Calculated properties

## Zn2TeSe (R3m)
r²SCAN results
V/N: 25.6 Å³ per atom

## CuAl₃As₂Se₂ (P4̄m2), gap: HSE06, wavelength: 1550, thickness: 500
r²SCAN results
theoretical Kane energy at the minimum direct band gap: 0.00 eV